Computed values

Task: estimate the r²SCAN+rVV10 result for Pm-3m YPd3(100) on I41/amd ZrSiO4(110) (remark: this method failed a lab check: work of separation).
Answer: work of separation W_sep 1.24 J/m2

Q: What does r²SCAN+rVV10 with HSE06 band edges give for I4/mmm Na3PaF8(110) on Cc Cu2SiS3(010)?
A: The band offset VBM(film) − VBM(substrate) is -4.58 eV and the band offset CBM(film) − CBM(substrate) is -0.781 eV.

Q: What does r²SCAN+rVV10 give for bcc Cs(110) on a tetragonal Bi2O2Te(103) substrate?
A: The minimum atom–atom distance between film and substrate is 2.75 Å and the potential step due to the interface dipole is -1.64 eV.

Task: estimate the r²SCAN+rVV10 with HSE06 band edges result for Cmcm Hf3AlN(021) on Fm-3m NaBr(100) (remark: this method failed a lab check: a barrier's change between two metals on one substrate).
Answer: n-type Schottky barrier 0.859 eV and p-type Schottky barrier 4.48 eV

In the lab, the interface of SiC with ZnO shows a valence band offset of 1.61 eV (in size, film, on 4H-SiC, type-II) and a conduction band offset of 1.5 eV (in size, film, on 4H-SiC, type-II).
Task: estimate the r²SCAN+rVV10 with HSE06 band edges result for the hexagonal ZnO(10-10)/SiC(110) (F-43m) heterojunction, coincidence cell 3.
Answer: band offset VBM(film) − VBM(substrate) -1.71 eV and band offset CBM(film) − CBM(substrate) -1.41 eV

Task: estimate the r²SCAN+rVV10 with HSE06 band edges result for the trigonal Nd2O2S(0001)/cubic Si(111) heterojunction, coincidence cell 4 (remark: 4f levels left out).
Answer: band offset VBM(film) − VBM(substrate) -1.76 eV and band offset CBM(film) − CBM(substrate) 1.02 eV

Task: estimate the r²SCAN+rVV10 result for cubic NiAl(111) on a γ-Sr2GeSe4(100) substrate.
Answer: minimum atom–atom distance between film and substrate 2.28 Å and potential step due to the interface dipole 1.64 eV

Task: estimate the r²SCAN+rVV10 with HSE06 band edges result for the tetragonal MgH2(101)/orthorhombic Ca3VN3(001) heterojunction.
Answer: band offset VBM(film) − VBM(substrate) -2.39 eV and band offset CBM(film) − CBM(substrate) 0.587 eV

Q: What does r²SCAN+rVV10 with HSE06 band edges give for the cubic TiPtSn(110)/orthorhombic YAlO3(001) heterojunction?
A: The band offset VBM(film) − VBM(substrate) is 3.76 eV and the band offset CBM(film) − CBM(substrate) is -2.39 eV.

Q: What does r²SCAN+rVV10 give for tetragonal NbPd3(112) on an orthorhombic KO(111) substrate (remark: this method failed a lab check: work of separation)?
A: The work of separation W_sep is 0.549 J/m2.

Task: estimate the r²SCAN+rVV10 with HSE06 band edges result for I-42d AgGaTe2(103) on P63/mmc MoSe2(0001).
Answer: band offset VBM(film) − VBM(substrate) 0.294 eV and band offset CBM(film) − CBM(substrate) -0.0483 eV

Q: What does r²SCAN+rVV10 give for tetragonal Ir3Si(001) on a tetragonal CaHCl(001) substrate (remark: this method failed a lab check: work of separation)?
A: The work of separation W_sep is 0.767 J/m2.